At the r2SCAN meta-GGA level, the (110) surface of Mg6Ge2Si [Immm] (ending in 3 Mg over Ge2Si) shows a tensile surface stress averaged over directions of 0.6 N/m. At the r2SCAN+rVV10 level, the (001) surface of La6Ge2Te3Se [C2/m] (ending in half a plane of Se over La) shows a tensile surface stress averaged over directions of 0.3 N/m. At the r2SCAN meta-GGA level, the Sc$_4$Rh$_2$Pd (10$\bar{1}$1) surface [R$\bar{3}$m, no. 166] (Sc termination above Rh, Sc and Pd) shows a tensile surface stress averaged over directions of 0.4 N/m. According to r2SCAN meta-GGA, the PtAlSi (110) surface [F$\bar{4}$3m, no. 216] (half a layer of PtAlSi termination above PtAlSi) has a tensile surface stress averaged over directions of 0.4 N/m. At the r2SCAN meta-GGA level, the Ru$_2$O$_5$ (001) surface [C2/c, no. 15] (O termination above O) shows a tensile surface stress averaged over directions of 1.0 N/m. According to r2SCAN meta-GGA, the (100) surface of Ta2NbW3Mo6 [Immm] (ending in Ta2NbW3Mo6 over Ta2NbW3Mo6) has a tensile surface stress averaged over directions of 3.9 N/m. According to r2SCAN meta-GGA, the ErRuSi (100) surface [Pnma, no. 62] (Er termination above Ru) has a tensile surface stress averaged over directions of 2.3 N/m. At the r2SCAN meta-GGA level, the VAu$_2$ (110) surface [Immm, no. 71] (VAu$_2$ termination above VAu$_2$) shows a tensile surface stress averaged over directions of 2.0 N/m. At the r2SCAN meta-GGA level, the (010) surface of SbO2 [Pnna] (ending in half a plane of Sb over O) shows a tensile surface stress averaged over directions of -0.6 N/m. According to r2SCAN+rVV10, the RbHgSbSe$_3$ (010) surface [P2$_1$/c, no. 14] (half a layer of Hg termination above RbSe) has a tensile surface stress averaged over directions of -0.3 N/m. At the r2SCAN meta-GGA level, the epsilon-diiron nitride (10$\bar{1}$0) surface (Fe$_2$N termination above Fe$_2$N and Fe$_2$N) shows a tensile surface stress averaged over directions of 1.0 N/m. According to r2SCAN meta-GGA, the La$_2$Au$_3$Ga$_4$Al (112) surface [P$\bar{4}$m2, no. 115] (AuGa termination above La$_2$AuGa$_2$Al) has a tensile surface stress averaged over directions of 1.3 N/m. At the r2SCAN meta-GGA level, the Li$_3$RhH$_6$ (101) surface [Pnma, no. 62] (H (out of LiH) termination above Li, Li (out of LiH) and 2 H) shows a tensile surface stress averaged over directions of 0.1 N/m. At the r2SCAN meta-GGA level, the (100) surface of TiCr2 [Fd-3m] (ending in half a plane of Cr over Ti) shows a tensile surface stress averaged over directions of 3.3 N/m. At the r2SCAN+rVV10 level, the CdBeTe$_2$ (102) surface [I$\bar{4}$2d, no. 122] (Te termination above Cd$_2$Be$_2$Te$_2$) shows a tensile surface stress averaged over directions of 0.3 N/m. According to r2SCAN meta-GGA, the niobium indium carbide MAX phase (10$\bar{1}$0) surface (In (out of Nb$_2$In) termination above 2 Nb (out of Nb$_2$In) and 2 C) has a tensile surface stress averaged over directions of 1.4 N/m. At the r2SCAN+rVV10 level, the HfTe$_4$ (100) surface [P4/mcc, no. 124] (Te termination above Te and Hf) shows a tensile surface stress averaged over directions of -0.2 N/m. According to r2SCAN meta-GGA, the brownmillerite-type Ca$_2$MnGaO$_5$ (110) surface [Ima2, no. 46] (half a layer of Mn termination above CaO) has a tensile surface stress averaged over directions of 0.6 N/m. At the r2SCAN meta-GGA level, the FePd$_7$ (110) surface [Fm$\bar{3}$m, no. 225] (half a layer of Pd termination above FePd$_3$) shows a tensile surface stress averaged over directions of 1.3 N/m. At the r2SCAN meta-GGA level, the (0001) surface of PbNb3S6 [P63/mcm] (ending in half a plane of Pb over 3 S) shows a tensile surface stress averaged over directions of -0.1 N/m. At the r2SCAN+rVV10 level, the Eu$_3$Bi$_2$S$_4$F$_4$ (103) surface [I4/mmm, no. 139] (S (out of SF) termination above Bi, F (out of SF) and Eu) shows a tensile surface stress averaged over directions of 1.2 N/m. At the r2SCAN meta-GGA level, the (010) surface of Ag2HgSiS4 [Pmn21] (ending in Ag2S2 over SiS) shows a tensile surface stress averaged over directions of 0.0 N/m. According to r2SCAN meta-GGA, the TaCo$_4$Ga$_3$ (100) surface [I4/mmm, no. 139] (TaCo$_4$Ga$_3$ termination above TaCo$_4$Ga$_3$) has a tensile surface stress averaged over directions of 3.3 N/m. According to r2SCAN meta-GGA, the B2 YbZn (111) surface [Pm$\bar{3}$m, no. 221] (half a layer of Zn termination above Yb) has a tensile surface stress averaged over directions of 0.8 N/m.